First-principles data

formula	space group	functional	remark	highest zone-center phonon [cm⁻¹]
Mo3Mn	Cmmm	r2SCAN	without LO-TO splitting	263